1. triclinic AgGaSi2AsP3 in P1, temperature: 300, grain: 50, mass of: As, mass: 31.0: Boltzmann equation in the hybrid HSE06, with As's mass set to 31 proportion of lattice thermal conductivity due to interband phonon tunnelling at room temperature (Boltzmann transport, HSE06, modified mass for one element) 0.43 %, four-phonon scattering fraction for heat-carrying phonons at room temperature (BTE, HSE06, one element's mass changed) 7.0 %, MFP above which phonons carry half of the heat at room temperature (HSE06 Boltzmann transport, mass of one element altered) 372.0 nm, lattice thermal conductivity along the a axis at room temperature from the Boltzmann transport equation using HSE06, with the mass of one element altered 16.10 W/mK, lattice thermal conductivity along the b axis at room temperature from the Boltzmann transport equation in HSE06 with the atomic mass of one element changed 16.03 W/mK, HSE06 phonon thermal conductivity in the c direction at room temperature from the Boltzmann transport equation with the mass of one atomic species changed 14.31 W/mK
2. ZrCuSiAs-type LaZnAsO, temperature: 300, mass of: La, mass: 227.0: Boltzmann equation in the hybrid HSE06, with La's mass set to 227 proportion of lattice thermal conductivity due to interband phonon tunnelling at room temperature (Boltzmann transport, HSE06, modified mass for one element) 1.69 %, four-phonon scattering fraction for heat-carrying phonons at room temperature (BTE, HSE06, one element's mass changed) 6.3 %, MFP above which phonons carry half of the heat at room temperature (HSE06 Boltzmann transport, mass of one element altered) 20.2 nm, lattice thermal conductivity along the a axis at room temperature from the Boltzmann transport equation using HSE06, with the mass of one element altered 7.92 W/mK, lattice thermal conductivity along the b axis at room temperature from the Boltzmann transport equation in HSE06 with the atomic mass of one element changed 7.92 W/mK, HSE06 phonon thermal conductivity in the c direction at room temperature from the Boltzmann transport equation with the mass of one atomic species changed 2.29 W/mK
3. CuAu-ordered Ga0.5Al0.5N, temperature: 300, mass of: Al, mass: 69.7: Boltzmann equation in the hybrid HSE06, with Al's mass set to 69.7 proportion of lattice thermal conductivity due to interband phonon tunnelling at room temperature (Boltzmann transport, HSE06, modified mass for one element) 0.02 %, four-phonon scattering fraction for heat-carrying phonons at room temperature (BTE, HSE06, one element's mass changed) 5.7 %, MFP above which phonons carry half of the heat at room temperature (HSE06 Boltzmann transport, mass of one element altered) 238.3 nm, lattice thermal conductivity along the a axis at room temperature from the Boltzmann transport equation using HSE06, with the mass of one element altered 235.18 W/mK, lattice thermal conductivity along the b axis at room temperature from the Boltzmann transport equation in HSE06 with the atomic mass of one element changed 235.18 W/mK, HSE06 phonon thermal conductivity in the c direction at room temperature from the Boltzmann transport equation with the mass of one atomic species changed 221.45 W/mK
4. orthorhombic ZnAlRhO4 in Imma, temperature: 300, mass of: Al, mass: 58.9: Boltzmann equation in the hybrid HSE06, with Al's mass set to 58.9 proportion of lattice thermal conductivity due to interband phonon tunnelling at room temperature (Boltzmann transport, HSE06, modified mass for one element) 0.74 %, four-phonon scattering fraction for heat-carrying phonons at room temperature (BTE, HSE06, one element's mass changed) 3.4 %, MFP above which phonons carry half of the heat at room temperature (HSE06 Boltzmann transport, mass of one element altered) 212.0 nm, lattice thermal conductivity along the a axis at room temperature from the Boltzmann transport equation using HSE06, with the mass of one element altered 36.13 W/mK, lattice thermal conductivity along the b axis at room temperature from the Boltzmann transport equation in HSE06 with the atomic mass of one element changed 43.33 W/mK, HSE06 phonon thermal conductivity in the c direction at room temperature from the Boltzmann transport equation with the mass of one atomic species changed 41.41 W/mK